According to r²SCAN, La4Mg3In (R-3m) has a shear modulus of 21 GPa and a Young's modulus of 53 GPa.